| formula | space group | case | theory | remark | γ_surf [J/m2] |
|---|---|---|---|---|---|
| GaIn4P4Sb(1 0 0) surface | Imm2 | 6.3 Å thick | HSE12s+SOC | doubtful: it includes the strain energy of another functional's geometry | 0.67 |